{"formula": "hydroxylated α-Al2O3(0001) surface with 15.3 bridging OH groups per nm²", "case": "surface O atom (bonded to H and 2 Al, and to Zr of the adsorbate; donating 2 H bonds to O; level with the adsorbate-free surface's top heavy atom; one of 3 alike) beside intact adsorbed ZrI4, areal coverage of 0.73 per square nanometer", "xc": "PBEsol ΔSCF on r2SCAN+rVV10 geometries", "remark": "its lab check passed, but had no case like this", "O 1s core-electron binding energy (CEBE) from the adsorbate-free substrate's vacuum level on a scale anchored to one measured line [eV]": 536.03, "O 1s binding energy shift relative to the substrate peak [eV]": 1.69}
{"formula": "α-cristobalite SiO2(101) with 4.9 Q³ silanols/nm²", "case": "surface O atom (bonded to Si, and to Hf of the adsorbate; 0.4 Å below the adsorbate-free surface's top heavy atom) beside the adsorbed product of the step O-Hf(C5H5)(NMe2)2* + H2O → O-Hf(C5H5)(NMe2)(OH)* + HNMe2 (earlier: HfCp(NMe2)3 binds at O-H and loses NMe2 as HNMe2), areal coverage of 0.61 per square nanometer", "xc": "PBEsol ΔSCF on r2SCAN+rVV10 geometries", "remark": "its lab check passed, but had no case like this; the product may have lower forms", "O 1s core-electron binding energy (CEBE) from the adsorbate-free substrate's vacuum level on a scale anchored to one measured line [eV]": 536.64, "O 1s binding energy shift relative to the substrate peak [eV]": -1.30}
{"formula": "hydroxylated monoclinic HfO2(-111), with 2.3 terminal OH and 2.3 bridging OH per nm²", "case": "surface O atom (bonded to 3 Hf, and to Si of the adsorbate; 1.1 Å below the adsorbate-free surface's top heavy atom) beside the adsorbed product of the step O-H* + Si2Cl6 → O-Si(SiCl3)Cl2* + HCl (SiCl3 = trichlorosilyl), coverage 0.76 per nm²", "xc": "r2SCAN ΔSCF on r2SCAN+rVV10 geometries", "remark": "its lab check passed, but had no case like this; the product may have lower forms", "O 1s core-electron binding energy (CEBE) from the adsorbate-free substrate's vacuum level on a scale anchored to one measured line [eV]": 535.83, "O 1s binding energy shift relative to the substrate peak [eV]": 0.62, "initial-state contribution to the substrate-referenced oxygen 1s binding-energy shift [eV]": 0.33, "final-state component of the O 1s CLS (referenced to the substrate line) [eV]": 0.29}
{"formula": "hydroxylated monoclinic ZrO2(001), with 7.5 bridging OH per nm²", "case": "O atom (in ClMoO2; bonded to Mo) of the adsorbed product of the step O-H* + MoO2Cl2 → O-MoO2Cl* + HCl, coverage 0.93 per nm²", "xc": "r2SCAN ΔSCF on r2SCAN+rVV10 geometries", "remark": "its lab check passed, but had no case like this; the product may have lower forms", "O 1s core-electron binding energy (CEBE) from the adsorbate-free substrate's vacuum level on a scale anchored to one measured line [eV]": 535.58, "O 1s binding energy shift relative to the substrate peak [eV]": 0.56, "initial-state contribution to the substrate-referenced oxygen 1s binding-energy shift [eV]": 0.79, "final-state component of the O 1s CLS (referenced to the substrate line) [eV]": -0.23}
{"formula": "(0001) face of ruthenium with 25% of its hcp hollows filled by oxygen in a 2×2 superstructure", "case": "surface O atom (bonded to 3 Ru, and to Ti of the adsorbate; 0.4 Å above the adsorbate-free surface's top heavy atom; one of 2 alike) beside the adsorbed product of the step TiCl4 → TiCl3* + Cl*, areal coverage of 0.99 per square nanometer", "xc": "r2SCAN ΔSCF on r2SCAN+rVV10 geometries", "remark": "its lab check passed, but had no case like this; the product may have lower forms", "O 1s BE (vs. E_F, one-point calibration to experiment) [eV]": 530.20}
{"formula": "bare Rh(111)", "case": "O atom (in CO; bonded to C) of reacted COS (split into CO (on Rh) and S (on Rh)), coverage 1.01 per nm²", "xc": "r2SCAN ΔSCF on r2SCAN+rVV10 geometries", "remark": "its lab check passed, but had no case like this; other products may be lower", "O 1s BE (vs. E_F, one-point calibration to experiment) [eV]": 530.31}
{"formula": "hydroxylated rutile SnO2(110), with 4.7 terminal OH and 4.7 bridging OH per nm²", "case": "O atom (in ClMoO2; bonded to Mo; accepting an H bond from O; one of 2 alike) of the adsorbed product of the step O-H* + MoO2Cl2 → O-MoO2Cl* + HCl, areal coverage of 0.78 per square nanometer", "xc": "HSE06 ΔSCF on r2SCAN+rVV10 geometries", "remark": "its lab check passed, but had no case like this; the product may have lower forms", "O 1s core-electron binding energy (CEBE) from the adsorbate-free substrate's vacuum level on a scale anchored to one measured line [eV]": 536.02, "O 1s binding energy shift relative to the substrate peak [eV]": -0.01}
{"formula": "a-InGaZnO4 (6.9 OH/nm²)", "case": "surface O atom (bonded to H and Ga, and to Si of the adsorbate; 1.1 Å below the adsorbate-free surface's top heavy atom) beside intact adsorbed SiH(NMe2)3, areal coverage of 0.86 per square nanometer", "xc": "PBEsol ΔSCF on r2SCAN+rVV10 geometries", "remark": "its lab check passed, but had no case like this; one small patch, and a learned potential made the glass; the surface is metastable, as it has a lower form; at best metastable, as a reacted form is lower", "O 1s core-electron binding energy (CEBE) from the adsorbate-free substrate's vacuum level on a scale anchored to one measured line [eV]": 536.36, "O 1s binding energy shift relative to the substrate peak [eV]": 1.72}
{"formula": "OH-terminated anatase TiO2(001) (4.7 terminal OH nm⁻²)", "case": "O atom (in Cl2HOTi; bonded to H and Ti, and to Ti of the surface) of the adsorbed product of the step O-TiCl3* + H2O → O-TiCl2(OH)* + HCl (earlier: TiCl4 binds at O-H and loses Cl as HCl), areal coverage of 0.78 per square nanometer", "xc": "HSE06 ΔSCF on r2SCAN+rVV10 geometries", "remark": "its lab check passed, but had no case like this; the real surface's full reconstruction is left out; the product may have lower forms", "O 1s core-electron binding energy (CEBE) from the adsorbate-free substrate's vacuum level on a scale anchored to one measured line [eV]": 537.72, "O 1s binding energy shift relative to the substrate peak [eV]": 1.96}
{"formula": "uncovered (111) face of copper", "case": "O atom (in Cl3MoO; bonded to Mo, and to Cu of the surface) of reacted MoOCl4 (split into Cl3MoO (on Cu) and Cl (on Cu)), areal coverage of 1.14 per square nanometer", "xc": "PBEsol ΔSCF on r2SCAN+rVV10 geometries", "remark": "its lab check passed, but had no case like this; other products may be lower", "O 1s BE (vs. E_F, one-point calibration to experiment) [eV]": 530.82}